{"formula": "AsBiNbTa", "sg": "Pc", "xc": "r²SCAN", "calculated Eg [eV]": 0.0}
{"formula": "Ag2B", "sg": "Pnnm", "case": "in the Pt2B lattice", "xc": "HSE12", "calculated Eg [eV]": 0.0}
{"formula": "Al6AsBP6", "sg": "R3m", "xc": "revPBE0", "calculated Eg [eV]": 2.1}
{"formula": "AlBGa2Sb4", "sg": "P-42m", "xc": "GGA-PBEsol", "remark": "doubtful: the gap is so narrow that the bands may be crossed or inverted", "calculated Eg [eV]": 0.0}
{"formula": "ordered Ba0.25Ca0.75Se", "sg": "Cmmm", "case": "in the BaCa3S4 lattice", "xc": "DSH", "calculated Eg [eV]": 3.1}
{"formula": "BiClSe", "sg": "P63mc", "xc": "SCAN+rVV10", "calculated Eg [eV]": 1.4}
{"formula": "BaRuIn3", "sg": "Pm-3m", "xc": "AM05", "calculated Eg [eV]": 0.0}
{"formula": "AgCs4O2RbTe", "sg": "P4/mmm", "xc": "r²SCAN", "calculated Eg [eV]": 1.4}